At the HSE06 hybrid DFT level, Vac_{Al}–Vac_{O} in rhombohedral perovskite LaAlO3 (in its lowest form at each charge) (remark: rough, as the host's stress is far from linear; not checked against measurements) shows a minimum eigenvalue of the elastic dipole tensor P(q = -1), electron chemical potential at the VBM (positive for a defect that expands the host) of 1.1 eV, a middle principal elastic dipole moment at charge -1, Fermi level at VBM (sign convention: positive expands the crystal) of 5.4 eV and a highest principal component of the elastic dipole tensor, P_max (charge state -1, Fermi level at the valence band maximum, positive for expansion of the host) of 8.7 eV. According to PBE0-D3(BJ) on r2SCAN+rVV10 geometries, one NH3 molecule in amorphous SiO2 (at one cell's lowest site, centred 2.48 Å from the nearest atom of the undisturbed glass, closest contact N to Si 2.03 Å) (remark: not checked against measurements; a learned potential made the glass) has a solution energy (relative to the free gas, negative if bound) of -0.72 eV. At the r2SCAN meta-GGA level, a Ga atom (with a share of the trapped electrons; neighbours O at 1.88, 1.98 and 2.04 Å; nearest metal Ga at 2.63 Å; 1.52 Å from the defect) at an O vacancy (charge 0; the missing O was bonded to 3 Ga; nearest metals Ga at 1.5 Å, Ga at 1.6 Å, Ga at 2.5 Å, Ga at 3.3 Å and Ga at 3.3 Å) in Ga2O3 (amorphous) (remark: a learned potential made the glass) shows a number of s electrons gained within the atom's sphere on introducing the defect of 0.13. According to TASK on r2SCAN geometries, the 4H polytype of SiC (P6₃mc) with tin substituted for 2.78% of its carbon atoms (1.3×10²¹ dopants per cm³) (periodic array of neutral dopants, site beside 4 Si (hexagonal), at the undoped r2SCAN lattice, site symmetry 3m, no spin-orbit coupling) (remark: not checked against measurements; another form is close in energy, and other methods may prefer it; the valence band edge is ill-defined) has a calculated mean energy of the Sn p level in the gap (above the valence band edge) of 0.77 eV, a calculated bottom of the Sn p level in the gap (above the valence band edge) of 0.16 eV, a calculated top of the Sn p level in the gap (above the valence band edge) of 1.46 eV, an occupation of the in-gap Sn p state of 100 % and a share on Sn of the Sn p level in the gap of 34 %. At the RPBE level, Cl substituting for Mo at the coincidence interface of tetragonal MoSi2(110) with Ti(0001) (one solute atom per 0.71 nm², matched at 4:9 surface cells, rotated by 0.1°, Ti strained by 2.8% and 2.5%) (remark: the same calculation in r2SCAN missed its lab check; an idealized interface, with no sites tried inside the Ti; the conductor would break within itself first) shows a Rice-Wang change in work of separation per solute atom, solute on the MoSi2 fracture surface (negative if embrittling) of -2.45 eV. At the r2SCAN+rVV10 level, a Co atom (in C5H5Co; bonded to 5 C, and to 4 Mo of the surface) of the adsorbed product of the step Co(C5H5)(CO)* → Co(C5H5)* + CO* (earlier: CoCp(CO)2 dissociates at its bond to CO) on adsorbate-free Mo (110) facet (coverage 0.89 per nm²) (remark: the product may have lower forms) shows a minimum Co–C bond length of 2.08 Å, a longest Co-C bond distance of 2.10 Å, a min. Co-Mo bond length (to surface) of 2.34 Å, a d_max(Co–Mo_surf) of 2.85 Å and a Δz above the uppermost heavy atom of the adsorbate-free surface of 1.8 Å. According to HSE06 hybrid DFT, an O atom (bonded to 1 Ga at 1.86 Å, 1 Zn at 1.98 Å and 1 In at 2.12 Å; 1.1 Å into the amorphous In3GaZn2O8 from the interface) in a stack of a-Al2O3 on a-In3GaZn2O8 (remark: one small model of the interface) has an IAO partial charge on O in the ground state of -0.94 e. According to HSE06-D3(BJ)//r2SCAN+rVV10, the etch step (*Ge)2SiCl2 + Cl2(g) → (*Ge)SiCl3 + *GeCl (Cl2 breaking the Si-Ge back bond; once the site has reacted with 1 Cl2; Ge in place of two of the site's Si neighbours) on silicon (100)-(2×1) with a single chlorine on each dimer atom (1.18 nm² cell) (remark: not checked against measurements; includes the strain of a crowded layer) has an E_ads before reaction (negative = bound) of -0.19 eV and an energy of the product relative to the separated reactants of -2.46 eV. At the r2SCAN on HSE06 geometries level, S_{O} in monoclinic HfO2 (charge -1, spin 1/2, on the O site with 3 Hf at a mean 2.08 Å, about C1 symmetry, nucleus: O with 3 Hf at 2.02 to 2.15 Å, 2.15 Å from the atom with the most spin) shows a ¹⁷O quadrupolar coupling constant C_Q of 1.46 MHz and a net spin within the atom's Voronoi cell of 0.048 electrons. According to r2SCAN on HSE06 geometries, Zn on Ga's site in InGaZnO4 (P2/m) (Ga and Zn ordered in rows, charge 0, spin 1/2, about Cs symmetry, nucleus: Zn with 4 O at 1.94 to 1.98 Å, part of the defect, 2.52 Å from the atom with the most spin) (remark: the isotropic part lacks core polarization) has a ⁶⁷Zn Fermi contact parameter a of -21.2 MHz and an axial hyperfine parameter b(⁶⁷Zn) (where A∥ = a + 2b) of 4.44 MHz. At the HSE06 hybrid DFT level, an O vacancy with added 2 F near the interface of SiO2 on the polar faces of 4H-SiC (0.9 Å into the amorphous SiO2 from interface 1, the Si face, (0001), of 4H-SiC against SiO2) (remark: one site in one model; shallow levels aren't counted) shows a q (stable for all E_F in the 4H-SiC gap) of 0.00 e. According to DFT (PBEsol), polar orthorhombic Hf0.5Zr0.5O2 (space group 29) with cation-site Yb at 6.25% and compensating O vacancies on 1.56% of the O sublattice (stress-free, one quasi-random Hf15Zr15Yb2O63 cell, uniform polarization reversal with the polar and spacer layers swapping roles) (remark: not checked against measurements) has a polarization switching barrier of 47.3 meV per formula unit, an energy of the polarization-reversed state with respect to the starting state, for a fixed dopant arrangement of 15.1 meV per formula unit and a P_s along c (ΔP/2) of 49.6 μC/cm². According to DD-PBE0 on HSE06 geometries, C_{Al} in α-Al2O3 (charge 0, spin 1/2, about C3 symmetry, nucleus: C with 3 O at 1.40 Å, part of the defect and with the most spin) has an isotropic ¹³C hyperfine coupling constant of 557 MHz, an axial component b of the carbon-13 hyperfine tensor (A∥ = a + 2b) of 83.1 MHz and a net spin within the atom's Voronoi cell of 0.724 electrons. According to scalar-relativistic r2SCAN, an isolated Ni⁰–As⁰ atom pair (lowest electronic state found, spin-unrestricted) has a number of excess majority-spin electrons at a distance of 0.25 Å of 1, a number of excess majority-spin electrons at a distance of 0.3 Å of 1, a number of excess majority-spin electrons at a distance of 0.35 Å of 3, a number of excess majority-spin electrons at a distance of 0.4 Å of 3, a number of excess majority-spin electrons at a distance of 0.45 Å of 3 and a number of excess majority-spin electrons at a distance of 0.5 Å of 3. At the scalar-relativistic r2SCAN level, an isolated Be⁰–Ir⁰ atom pair (lowest electronic state found, classical scattering by the repulsive part of the potential, by centre-of-mass energy) (remark: not checked against measurements) shows a transport cross section at 100 eV of 2.34 Å², a transport cross section at 300 eV of 1.34 Å², a transport cross section at 1000 eV of 0.635 Å² and a transport cross section at 3000 eV of 0.282 Å². At the LDA on r2SCAN+rVV10 geometries level, the (11-20) 180° domain wall in wurtzite Al0.917La0.083N (the armchair inversion boundary, one random arrangement of 240 sites) (remark: not checked against measurements) shows a domain wall formation energy per unit area of 237 mJ/m² and a mean barrier for uniform one-step translation of the domain wall without kinks or nuclei of 266 mJ/m².